α-quartz germanium dioxide in P3121, N–Y defect pair (N_O–Y_Ge), charge +1, spin 1/2, about C1 symmetry, nucleus: O with 2 Ge at 1.79 to 1.81 Å and 1 Y at 2.81 Å, 2.85 Å from the atom with the most spin
functional: r²SCAN on HSE06 geometries
remark: a lower, rearranged state exists; in a test radical the isotropic part was over 25% off the all-electron value
¹⁷O isotropic hyperfine coupling constant: 4.14 MHz
anisotropic ¹⁷O hyperfine coupling constant b (A∥ = a + 2b): -0.69 MHz

monoclinic hafnium oxide in P21/c, C–Si defect pair (C_O–Si_Hf), charge -1, spin 1/2, on the O site with 4 Hf at a mean 2.20 Å, about C1 symmetry, nucleus: O with 3 Hf at 2.03 to 2.14 Å, 3.06 Å from the atom with the most spin
functional: PBEsol on HSE06 geometries
remark: this charge is never the stable one
¹⁷O isotropic hyperfine coupling constant: -6.90 MHz
anisotropic ¹⁷O hyperfine coupling constant b (A∥ = a + 2b): -3.93 MHz
¹⁷O CQ: -0.70 MHz
∫(ρ↑ − ρ↓) dV over the atom's Voronoi cell: 0.031 electrons

monoclinic zirconia, Pt substituting for Zr, charge -3, spin 1/2, about C1 symmetry, nucleus: O with 2 Zr at 1.98 to 2.09 Å and 1 Pt at 2.02 Å, 2.02 Å from the atom with the most spin
functional: r²SCAN on HSE06 geometries
remark: this charge is never the stable one; in a test radical the isotropic part was over 25% off the all-electron value
¹⁷O isotropic hyperfine coupling constant: -22.3 MHz
anisotropic ¹⁷O hyperfine coupling constant b (A∥ = a + 2b): -2.85 MHz

HZO in Pc, N–Sr defect pair (N_O–Sr_Hf), polar orthorhombic phase, Hf and Zr in alternate (001) planes, charge 0, spin 1/2, on the O site with 2 Hf and 1 Zr at a mean 2.11 Å, about C1 symmetry, nucleus: O with 1 N at 1.38 Å, 2 Zr at 2.26 to 2.35 Å and 2 Hf at 2.37 to 2.64 Å, 1.38 Å from the atom with the most spin
functional: DD-PBE0 on HSE06 geometries
¹⁷O isotropic hyperfine coupling constant: -13.4 MHz
anisotropic ¹⁷O hyperfine coupling constant b (A∥ = a + 2b): -27.6 MHz
¹⁷O CQ: -11.4 MHz
∫(ρ↑ − ρ↓) dV over the atom's Voronoi cell: 0.153 electrons

theta-alumina, Hf–H defect pair (Hf_Al–H_i), charge +1, spin 1/2, on the Al site with 6 O at a mean 1.93 Å, about Cs symmetry, nucleus: O with 4 Al at 1.79 to 2.00 Å, 2.48 Å from the atom with the most spin, mean of 2 alike
functional: r²SCAN on HSE06 geometries
remark: this charge is never the stable one; in a test radical the isotropic part was over 25% off the all-electron value
¹⁷O isotropic hyperfine coupling constant: -11.7 MHz
anisotropic ¹⁷O hyperfine coupling constant b (A∥ = a + 2b): -1.65 MHz

rock-salt magnesium oxide, Sc substituting for Mg, charge 0, spin 1/2, about D4h symmetry, nucleus: O with 6 Mg at 2.10 to 2.11 Å, 3.64 Å from the atom with the most spin, mean of 8 alike
functional: HSE06
¹⁷O isotropic hyperfine coupling constant: -0.14 MHz
anisotropic ¹⁷O hyperfine coupling constant b (A∥ = a + 2b): -0.25 MHz
¹⁷O CQ: 0.04 MHz
∫(ρ↑ − ρ↓) dV over the atom's Voronoi cell: 0.001 electrons

α-quartz silica in P3221, P–Zr defect pair (P_Si–Zr_Si), charge 0, spin 1/2, about C1 symmetry, nucleus: O with 1 P at 1.60 Å and 1 Si at 1.63 Å, 1.6 Å from the atom with the most spin
functional: r²SCAN on HSE06 geometries
remark: this charge is never the stable one; in a test radical the isotropic part was over 25% off the all-electron value
¹⁷O isotropic hyperfine coupling constant: -43.5 MHz
anisotropic ¹⁷O hyperfine coupling constant b (A∥ = a + 2b): -5.44 MHz

hexagonal lanthanum oxide, Cu substituting for La, charge -1, spin 1/2, about Cs symmetry, nucleus: O with 1 Cu at 2.12 Å and 5 La at 2.63 to 2.94 Å, 2.12 Å from the atom with the most spin
functional: r²SCAN on HSE06 geometries
remark: in a test radical the isotropic part was over 25% off the all-electron value
¹⁷O isotropic hyperfine coupling constant: -44.7 MHz
anisotropic ¹⁷O hyperfine coupling constant b (A∥ = a + 2b): -20.4 MHz

beta-gallium oxide in C2/m, Ca–vacancy defect pair (Ca_Ga–V_O), charge +3, spin 1, on the Ga site with 4 O at a mean 1.84 Å and the O site with 3 Ga at a mean 1.91 Å, about C1 symmetry, nucleus: O with 3 Ga at 1.85 to 1.98 Å, 2.59 Å from the atom with the most spin
functional: PBEsol on HSE06 geometries
¹⁷O isotropic hyperfine coupling constant: -9.03 MHz
anisotropic ¹⁷O hyperfine coupling constant b (A∥ = a + 2b): -13.8 MHz
¹⁷O CQ: 2.63 MHz
∫(ρ↑ − ρ↓) dV over the atom's Voronoi cell: 0.172 electrons

zirconium silicate in I41/amd, Y substituting for Zr, charge +1, spin 1, about C1 symmetry, nucleus: O with 1 Si at 1.60 Å, 1 Zr at 2.17 Å and 1 Y at 2.34 Å, 3.15 Å from the atom with the most spin
functional: DD-PBE0 on HSE06 geometries
¹⁷O isotropic hyperfine coupling constant: -1.82 MHz
anisotropic ¹⁷O hyperfine coupling constant b (A∥ = a + 2b): -5.96 MHz
¹⁷O CQ: 3.53 MHz
∫(ρ↑ − ρ↓) dV over the atom's Voronoi cell: 0.065 electrons

zircon-type hafnium silicate, P–P defect pair (P_Si–P_Si), charge -1, spin 1/2, about C1 symmetry, nucleus: O with 1 P at 1.72 Å and 2 Hf at 2.11 to 2.12 Å, 1.72 Å from the atom with the most spin, the higher in isotropic coupling's size of 2 such
functional: r²SCAN on HSE06 geometries
remark: this charge is never the stable one; in a test radical the isotropic part was over 25% off the all-electron value
¹⁷O isotropic hyperfine coupling constant: -107 MHz
anisotropic ¹⁷O hyperfine coupling constant b (A∥ = a + 2b): -16.9 MHz

B4 zinc oxide, Cu–Li defect pair (Cu_Zn–Li_i), charge +1, spin 1/2, about C1 symmetry, nucleus: O with 1 Cu at 1.89 Å and 3 Zn at 1.98 to 2.04 Å, 1.89 Å from the atom with the most spin
functional: PBEsol on HSE06 geometries
¹⁷O isotropic hyperfine coupling constant: -15.7 MHz
anisotropic ¹⁷O hyperfine coupling constant b (A∥ = a + 2b): -17.1 MHz
¹⁷O CQ: -1.90 MHz
∫(ρ↑ − ρ↓) dV over the atom's Voronoi cell: 0.105 electrons